DFT results

Crystal	Symmetry	Functional	Result
Nb₄Au₂CN	P3̄m1, no. 164	r²SCAN	4d-projected electron count per Nb site in the occupied bands 4.0; niobium 4d band centre (filled states only, Fermi level at zero) -3.13 eV; 5d-projected electron count per Au site in the occupied bands 9.5; gold 5d band centre (filled states only, Fermi level at zero) -4.71 eV; 2p-projected electron count per C site in the occupied bands 3.2; carbon 2p band centre (filled states only, Fermi level at zero) -4.57 eV
Ti₅GaSb₂	I4/mcm, no. 140	r²SCAN	5s-projected electron count per Sb site in the occupied bands 1.5; antimony 5s band centre (filled states only, Fermi level at zero) -10.47 eV; 5p-projected electron count per Sb site in the occupied bands 3.8; antimony 5p band centre (filled states only, Fermi level at zero) -3.84 eV
La₆Ag₅Sn	Immm, no. 71	r²SCAN	5s-projected electron count per Sn site in the occupied bands 1.4; tin 5s band centre (filled states only, Fermi level at zero) -7.36 eV; 5p-projected electron count per Sn site in the occupied bands 2.9; tin 5p band centre (filled states only, Fermi level at zero) -1.88 eV
Rb₂GaPuBr₆	P2₁/c, no. 14	r²SCAN+U	4p-projected electron count per Rb site in the occupied bands 6.0; band center ε_4p − E_VBM of occupied Rb states -10.15 eV; 4s-projected electron count per Ga site in the occupied bands 1.9; band center ε_4s − E_VBM of occupied Ga states -3.04 eV; 4p-projected electron count per Ga site in the occupied bands 0.9; 6d-projected electron count per Pu site in the occupied bands 1.9